r²SCAN+rVV10 predicts that the (100) surface of HgZnSn₂Sb₄ (I4̄, tetragonal) has a specific surface energy of 0.5 J m⁻².
AMSET (on r²SCAN's bands) gives Zn₈Se₇S (C2, monoclinic) a μ_n in the cell of 441.4 cm2/V·s and a μ_p in the cell of 41.0 cm2/V·s.
r²SCAN+rVV10 gives CuWNO₆ (P1̄, triclinic) (remark: the magnetic order is undecided) a site magnetic moment (max.) of 0.69 μB, a saturation magnetisation μ_0M_s of 0.08 T and a ferromagnetic stabilization energy relative to the lowest competing magnetic order of 0.0 meV per magnetic atom.
r²SCAN+U predicts that Li₄Co₂(PO₄)F₅ (Cmc2₁, orthorhombic) has a compression modulus of 66 GPa.
spin-polarised G0W0@HSE06 gives Cu3CdMnSbO6 (C2) (start: HSE06) an E(lowest unoccupied d) − E_CBM (G₀W₀/HSE06) of 3.78 eV.
r2SCAN predicts that Cu5GaO4 (C2) has a calculated VBM–CBM gap of 0.8 eV.
r²SCAN+U gives CuMgCoO3 (C2) a calculated VBM–CBM gap of 0.8 eV.
r2SCAN predicts that AcCoO₃ (R3̄c, rhombohedral) has a crystallographic density D_x of 9.31 g cm⁻³ and an E_coh of 5.89 eV per atom.
r2SCAN predicts that Ca₂Mg₃CdNiS₇ (R3̄m, rhombohedral) has a cell volume per atom of 19 A^3/atom.
r2SCAN predicts that the (130) surface of Cs₂ZnSiS₄ (C2, monoclinic) has a specific surface energy of 0.2 J m⁻².
r2SCAN predicts that Fe2Al3 (I4/mmm) has a site magnetic moment (max.) of 1.23 μB, a saturation magnetisation μ_0M_s of 0.00 T, an unsigned degree of spin polarisation at E_F of 0.00 % and a ferromagnetic stabilization energy relative to the lowest competing magnetic order of -37.6 meV per magnetic atom.
r2SCAN gives MnFeGe2 (Cm) a site magnetic moment (max.) of 3.15 μB, a saturation magnetisation μ_0M_s of 0.00 T, an unsigned degree of spin polarisation at E_F of 0.00 % and a ferromagnetic stabilization energy relative to the lowest competing magnetic order of -20 meV per magnetic atom.
r2SCAN predicts that GaZrO4 (I4/mcm) (remark: the magnetic order is undecided) has a site magnetic moment (max.) of 0.24 μB, a saturation magnetisation μ_0M_s of 0.18 T, an unsigned degree of spin polarisation at E_F of 100 % and a ferromagnetic stabilization energy relative to the lowest competing magnetic order of 4 meV per magnetic atom.
PBEsol gives the (011̄1) surface of NbCr₂C₂ (P3̄m1, trigonal) (no spin) a vacuum work function of 4.0 eV.
HSE06+D3 predicts that Ag3CuTeS (P21) has an E_form of -0.1 eV per atom.
r²SCAN+U predicts that ZnNi₂ZrO₅ (Cm, monoclinic) has a cell volume per atom of 11 A^3/atom.
HSE06 gives LiB₂C₅N (Pnma, orthorhombic) a calculated minimum direct band gap of 1.03 eV.
r²SCAN+rVV10 gives CaAgBi (Pnma, orthorhombic) a calculated VBM–CBM gap of 0.0 eV.
r2SCAN predicts that TiAg₅Hg (P4/nmm, tetragonal) has an E_form of 0.0 eV per atom.
r2SCAN gives Mn₃AlC (Pm3̄m, cubic) a site magnetic moment (max.) of 2.96 μB, a saturation magnetisation μ_0M_s of 0.00 T, an unsigned degree of spin polarisation at E_F of 0.00 % and a ferromagnetic stabilization energy relative to the lowest competing magnetic order of -16 meV per magnetic atom. Measurements on it find an ordered moment of 1.25 μB (perovskite type, for Mn) and a saturation moment per atom of 0.756 μB.
HSE06 predicts that iridium trioxide (Fd3̄m, cubic) has a calculated VBM–CBM gap of 0.0 eV.
HSE06 predicts that Ba₃YInSb₄ (Pnma, orthorhombic) has a cell volume per atom of 38 A^3/atom.
HSE06 predicts that ZrIrBi (F4̄3m, cubic) has a calculated VBM–CBM gap of 0.9 eV.
r2SCAN predicts that Sc₄InN₅ (I4/m, tetragonal) has a cell volume per atom of 12 A^3/atom.